When the (101) surface of Al2 Se4 Te1 (I4/m) is calculated with r2SCAN+rVV10, the surface energy is 0.5 J/m2.
When Al4 Mo2 Sc1 (I4/mmm) is calculated with RPA on RPBE's orbitals, for r2SCAN's lowest face, the surface energy by the RPA is 1.97 J/m².